Simulation summary

Task: estimate the r2SCAN+rVV10 result for trigonal SiP (P-3m1).
Answer: Pugh ratio (K/G) 1.51, longitudinal sound velocity vL 5.66 km s⁻¹, shear wave velocity 3.36 km s⁻¹, average acoustic velocity 3.72 km s⁻¹, θD 403 K and κL,min 0.91 W/mK

Q: What does r2SCAN+U give for monoclinic ZrVO4 (P21/c)?
A: The B0 is 225 GPa.

Task: estimate the r2SCAN+rVV10 result for monoclinic MoO2(NO3)2 (P21/c).
Answer: elastic constant C46 -1.6 GPa

Q: What does r²SCAN give for CaNi3ZnC (P6/mmm)?
A: The ε″ (interband, 0.5 eV) is 61, the ε″ (interband, 0.75 eV) is 43, the ε″ (interband, 1 eV) is 29, the ε″ (interband, 1.25 eV) is 27, the ε″ (interband, 1.5 eV) is 21 and the ε″ (interband, 2 eV) is 19.